First-principles data

With LAK on r²SCAN geometries, we obtain for an In atom (bonded to 5 O; 2.72 Å from the defect) at an O vacancy (charge +2; the missing O was bonded to 1 In, 1 Ga and 1 Zn; nearest metals Zn at 2.2 Å, Ga at 2.5 Å, In at 2.7 Å, Ga at 3.2 Å and In at 3.4 Å) in InGaZnO₄ quenched into the amorphous state at 3 K ps⁻¹ (remark: such values missed their lab check, which had only other elements; a learned potential made the glass) a ¹¹⁵In nuclear quadrupole coupling constant (C_Q) of -457 MHz. Calculations on an In atom (bonded to 5 O at 2.02 to 2.35 Å) in amorphous In-Ga mixed oxide with a molar In-to-Ga ratio of 3:1 (pristine, quenched model 1) with LAK on r²SCAN geometries (remark: such values missed their lab check, which had only other elements; a learned potential made the glass) yield a ¹¹⁵In nuclear quadrupole coupling constant (C_Q) of -200 MHz. Calculations on an In atom (bonded to 4 O and 1 H; to 5 O without the defect; 2.15 Å from the defect) at an O vacancy holding one H (charge +1; as H on metal; the missing O was bonded to 2 In, 1 Ga and 1 Zn; nearest metals In at 2.1 Å, Zn at 2.2 Å, In at 2.2 Å, Ga at 2.4 Å and In at 3.6 Å) in amorphous In-Ga-Zn-O (In:Ga:Zn = 10:1:1) with HSE06 on r²SCAN geometries (remark: such values missed their lab check, which had only other elements; a learned potential made the glass) yield a ¹¹⁵In nuclear quadrupole coupling constant (C_Q) of 296 MHz. Calculations on an In atom (bonded to 5 O at 2.11 to 2.18 Å) in amorphous In-Ga-Zn-O (In:Ga:Zn = 2:1:1) (pristine, quenched model 4) with r²SCAN with semicore states (remark: such values missed their lab check, which had only other elements; a learned potential made the glass) yield a ¹¹⁵In nuclear quadrupole coupling constant (C_Q) of 300 MHz. Calculations on an In atom (bonded to 5 O at 2.08 to 2.24 Å) (the higher in coupling of 2 such) in glassy In₂O₃ (pristine, quenched model 3) with HSE06 on r²SCAN geometries (remark: such values missed their lab check, which had only other elements; a learned potential made the glass) yield a ¹¹⁵In nuclear quadrupole coupling constant (C_Q) of 128 MHz. With HSE06 on r²SCAN geometries, we obtain for an In atom (bonded to 6 O; 3.49 Å from the defect) at an O vacancy (charge 0; the missing O was bonded to 3 In; nearest metals In at 1.6 Å, In at 2.0 Å, In at 2.2 Å, Ga at 3.0 Å and Zn at 3.2 Å) in amorphous In-Ga-Zn-O (In:Ga:Zn = 4:2:3) (remark: such values missed their lab check, which had only other elements; a learned potential made the glass) a ¹¹⁵In nuclear quadrupole coupling constant (C_Q) of -220 MHz. With r²SCAN with semicore states, we obtain for an In atom (bonded to 5 O at 2.07 to 2.42 Å) in amorphous In-Ga-Zn-O (In:Ga:Zn = 3:1:2) (pristine, quenched model 2) (remark: such values missed their lab check, which had only other elements; a learned potential made the glass) a ¹¹⁵In nuclear quadrupole coupling constant (C_Q) of -278 MHz.